Simulation summary

Compound; Symmetry; Theory; Calculated energy gap [eV]
ordered Si0.25Ge0.75SSe; P1; SCAN; 2.2